DFT results

[r²SCAN] amorphous InGaZnO₄ quenched at 270 K/ps, In atom (neighbours O at 2.09, 2.11, 2.13, 2.15 and 2.25 Å; nearest metal Ga at 2.97 Å; 2.03 Å from the defect) at an O vacancy (charge +1; the missing O was bonded to 2 In and 1 Ga; nearest metals Ga at 1.8 Å, In at 2.0 Å, In at 2.5 Å, Ga at 3.5 Å and In at 3.5 Å) (remark: not checked against measurements; a learned potential made the glass; this method's Ga and In couplings were 30 to 70% too small in two measured radicals; the isotropic part lacks core polarization; this form is never the stable one in HSE06): Fermi contact term for ¹¹⁵In = 384 MHz, ¹¹⁵In HFCC (smallest-magnitude principal component) = 361 MHz, ¹¹⁵In hyperfine coupling tensor principal component (intermediate in magnitude) = 363 MHz, largest-magnitude principal value of the ¹¹⁵In hyperfine tensor = 429 MHz
[LAK on r2SCAN geometries] amorphous In2O3, In atom (neighbours O at 2.06, 2.08, 2.11 and 2.16 Å; nearest metal In at 3.32 Å; 4.98 Å from the defect) at an O vacancy (charge +1; the missing O was bonded to 4 In; nearest metals In at 2.0 Å, In at 2.2 Å, In at 2.3 Å, In at 2.7 Å and In at 3.4 Å) (remark: not checked against measurements; a learned potential made the glass; it may ionize in a larger cell; the isotropic part lacks core polarization; this form is never the stable one in HSE06): Fermi contact term for ¹¹⁵In = 123 MHz, ¹¹⁵In HFCC (smallest-magnitude principal component) = 121 MHz, ¹¹⁵In hyperfine coupling tensor principal component (intermediate in magnitude) = 121 MHz, largest-magnitude principal value of the ¹¹⁵In hyperfine tensor = 128 MHz
[HSE06 on r2SCAN geometries] amorphous In-Ga-Zn oxide (In:Ga:Zn = 3:1:2), In atom (neighbours O at 2.07, 2.14, 2.28 and 2.29 Å; nearest metal In at 2.98 Å; 1.96 Å from the defect) with the most spin in its sphere at an O vacancy (charge +1; the missing O was bonded to 3 In and 1 Ga; nearest metals In at 2.0 Å, In at 2.2 Å, In at 2.3 Å, Ga at 2.9 Å and Zn at 3.2 Å) (remark: not checked against measurements; a learned potential made the glass; this method's Ga and In couplings were 30 to 70% too small in two measured radicals; the isotropic part lacks core polarization; this form is never the stable one in HSE06): Fermi contact term for ¹¹⁵In = 2720 MHz, ¹¹⁵In HFCC (smallest-magnitude principal component) = 2647 MHz, ¹¹⁵In hyperfine coupling tensor principal component (intermediate in magnitude) = 2651 MHz, largest-magnitude principal value of the ¹¹⁵In hyperfine tensor = 2862 MHz
[LAK on r2SCAN geometries] amorphous 2:1:3 indium-gallium-zinc oxide, In atom (neighbours O at 2.06, 2.06, 2.08, 2.17 and 2.29 Å; nearest metal Zn at 3.28 Å; 4.36 Å from the defect) at an O vacancy (charge +1; the missing O was bonded to 2 In and 2 Zn; nearest metals Zn at 2.0 Å, In at 2.0 Å, In at 2.4 Å, Zn at 2.8 Å and In at 3.4 Å) (remark: not checked against measurements; a learned potential made the glass; it may ionize in a larger cell; the isotropic part lacks core polarization; this form is never the stable one in HSE06): Fermi contact term for ¹¹⁵In = 62.7 MHz, ¹¹⁵In HFCC (smallest-magnitude principal component) = 61.7 MHz, ¹¹⁵In hyperfine coupling tensor principal component (intermediate in magnitude) = 62.5 MHz, largest-magnitude principal value of the ¹¹⁵In hyperfine tensor = 63.9 MHz